At the r²SCAN level, B₄CeIr₄ (P4₂/n, tetragonal) shows an atomic volume of 13 Å³ per atom.
At the r2SCAN+rVV10 level, Cl₄ORb₂Se (Cmcm, orthorhombic) shows an atomic volume of 28 Å³ per atom.
At the r²SCAN level, GdLiSn (P6̄2m, hexagonal) shows an atomic volume of 24 Å³ per atom.
According to r²SCAN, Ag₂F₉K₂ (C2/m, monoclinic) has an atomic volume of 16 Å³ per atom.
According to r2SCAN+D4, CH₃I (Pnma, orthorhombic) has an atomic volume of 16 Å³ per atom.
At the r2SCAN+rVV10 level, FO₅RbSb₂ (I4₁md, tetragonal) shows an atomic volume of 15 Å³ per atom.
At the PBE level, W4SiB4 (Immm) (no spin) shows an atomic volume of 11 Å³ per atom.
According to r²SCAN, I₉In₄Rb₅ (P3̄m1, trigonal) has an atomic volume of 47 Å³ per atom.